Simulation summary

Crystal, Space group, System, Theory, Remark, Result
tetragonal Al₅CuHf, P4/mmm, -, r2SCAN-L, -, average DOS within approximately ±0.2 eV of the Fermi level 0.463 states/eV per atom
MgLaAuGa, F-43m, -, LDA, doubtful, average DOS within approximately ±0.2 eV of the Fermi level 0.461 states/eV per atom
phi-In₂Ag, I4/mcm, -, HISS, -, average DOS within approximately ±0.2 eV of the Fermi level 0.305 states/eV per atom
orthorhombic Ni₄ZrHfB₄, Cmmm, shear strain of +1.2% between the [001] and [010] directions, GGA-PBEsol, -, average DOS within approximately ±0.2 eV of the Fermi level 0.538 states/eV per atom; strain energy 0.782 meV per atom; shear stress τ 2.105 GPa
tetragonal Mg₄BaGe₂Si, P4/mmm, -, PBEsol+D3(BJ), -, average DOS within approximately ±0.2 eV of the Fermi level 0.206 states/eV per atom
tetragonal AlCuAu₂, P4/mmm, -, r²SCAN, -, average DOS within approximately ±0.2 eV of the Fermi level 0.252 states/eV per atom; average electron speed at the Fermi level 11.57 10⁵ m/s
rhombohedral CuMgBa₂, R3m, in the Ba₂MgPd lattice, r²SCAN, -, "average DOS within approximately ±0.2 eV of the Fermi level 0.865 states/eV per atom; average electron speed at the Fermi level 3.655 10⁵ m/s; directionally averaged bare plasma frequency 3.184 eV; ħω_p,ab 3.354 eV; Drude plasma frequency for light polarized along c 2.812 eV; ρ0λ averaged over transport directions 22.12 10⁻¹⁶ Ω m²"
tetragonal Cr₂NbTa₃, P4/mmm, in the Ta₃NbMo₂ lattice, MS-PBEl, -, average DOS within approximately ±0.2 eV of the Fermi level 1.190 states/eV per atom